Calculated properties

With HSE06 on r2SCAN geometries, we obtain for a Ga atom (neighbours O at 1.79, 1.80 and 1.84 Å; nearest metal Zn at 2.85 Å; 1.9 Å from the defect) at an O vacancy (charge +1; the missing O was bonded to 2 In and 1 Ga; nearest metals In at 1.6 Å, Ga at 1.9 Å, Zn at 2.5 Å, In at 2.8 Å and Ga at 3.0 Å) in low-density amorphous InGaZnO4 (4.75 g/cm³) (remark: a learned potential made the glass; this form is never the stable one in HSE06) a net s spin on the atom (in its PAW sphere) of 0.022 electrons, a net p spin on the atom (in its PAW sphere) of 0.058 electrons and a net d spin on the atom (in its PAW sphere) of 0.017 electrons.